DFT results

bare (100) face of TiN, Mo(CO)6 adsorbed on a full inhibitor layer of iodoethane (bound by EtI → C2H5* + I*; 1.7 per nm²), less one molecule per cell,, in-plane cell area 1.78 nm² by rev-vdW-DF2//r2SCAN+rVV10 (remark: not checked against measurements; its electronic state is in doubt) → E_ads of the molecule (negative = bound) -0.97 eV
bare Mo(110) surface, MoCl5 adsorbed on a full inhibitor layer of (dimethylamino)dimethyl(octyl)silane (bound by SiMe2(nOct)(NMe2) → SiC12H28N* + ½ H2; 2.6 per nm²), less one molecule per cell,, in-plane cell area 1.54 nm² by r2SCAN+rVV10 (remark: not checked against measurements; the inhibitors move aside, over an unknown barrier) → E_ads of the molecule (negative = bound) -6.89 eV
clean (100) surface of Si0.5Ge0.5 with p(2×2) ordering of buckled dimers, reaction Si3H8 → SiH2(SiH3)* + SiH3*, in-plane cell area 1.22 nm² by HSE06-D3(BJ)//r2SCAN+rVV10 (remark: not checked against measurements; one random arrangement of the alloy) → reaction energy from the separated reactants to the adsorbed products -2.72 eV
amorphous HfO2 film surface with an areal OH density of 6.7/nm², reaction [C6H5O3P]H* + Hf(NMe2)4 → [C6H5O3P]Hf(NMe2)3* + HNMe2 (Hf(NMe2)4 = tetrakis(dimethylamido)hafnium) at a full inhibitor layer of phenylphosphonic acid (bound by PhPO3H2 + OH* → PC6H5O3* + H* + H2O; 3.3 per nm²), in-plane cell area 1.19 nm² by r2SCAN+rVV10 (remark: one patch of a glass that a learned potential made) → reacting H-N distance at the transition state 1.46 angstrom, reacting Hf-O distance at the transition state 4.04 angstrom, reacting O-H distance at the transition state 1.11 angstrom, reacting Hf-N distance at the transition state 2.14 angstrom
bare W(110) surface, reaction CH3S* + H2 → MeSH + H* at a full inhibitor layer of methanethiol (bound by MeSH → CH3S* + ½ H2; 8.1 per nm²), A = 1.48 nm², P = 10 Pa by transition-state theory on r2SCAN+rVV10 (remark: this method missed its lab check on layers' densities and losses; a higher saddle may lie on the way) → Arrhenius activation energy of the surface reaction starting from the adsorbed state at 250 °C 1.32 eV, log10 of the first-order pre-exponential factor for reaction of the adsorbed species in s⁻¹ at 250 °C 11.0, log10 of the first-order rate constant for reaction of the adsorbed species, in s⁻¹, at 250 °C -1.7, log10 of the back-reaction rate constant in s⁻¹ at 250 °C 6.0, log10 γ (γ = reaction probability per collision) at 250 °C -14.9
bare Ru(0001) surface, reaction MoOCl4 → MoOCl3* + Cl*, A = 1.01 nm², P = 10 Pa by transition-state theory on optB88-vdW//r2SCAN+rVV10 (remark: r2SCAN+rVV10 missed its lab check on sticking probabilities; a lower, reacted state exists; an upper limit; no saddle was found) → log10 of the net turnover frequency in s⁻¹ at 150 °C, neglecting competing reactions 4.2, log10 of the net turnover frequency in s⁻¹ at 250 °C, neglecting competing reactions 4.2, log10 of the net turnover frequency in s⁻¹ at 350 °C, neglecting competing reactions 4.1, log10 of the net turnover frequency in s⁻¹ at 450 °C, neglecting competing reactions 4.1
amorphous SiO2 film surface with an areal OH density of 4.1/nm², reaction [C6H5O]* + HfCl4 → Cl* + [C6H5O]HfCl3 at a full inhibitor layer of phenol (bound by phenol + OH* → C6H5O* + H2O; 4.1 per nm²), less one molecule per cell,, in-plane cell area 1.45 nm² by rev-vdW-DF2//r2SCAN+rVV10 (remark: not checked against measurements; an unconfirmed saddle; one patch of a glass that a learned potential made; the slab has a lower form) → transition-state energy relative to the separated reactants 0.85 eV, activation barrier relative to the adsorbed state 1.38 eV
bare Cu(111) surface, trichloro(cyclopentadienyl)hafnium adsorbed on a full inhibitor layer of acetic acid (bound by AcOH → C2H3O2* + ½ H2; 6.7 per nm²), in-plane cell area 1.48 nm² by rev-vdW-DF2//r2SCAN+rVV10 (remark: not checked against measurements) → E_ads of the molecule (negative = bound) -0.37 eV